Compound	System	Method	Net spin moment of the cell [μB]	Largest spin moment on one atom [μB]
tetragonal scheelite BVO	Cl<sub>O</sub>, with 3.12% chlorine	DFT-LDA	1	0.954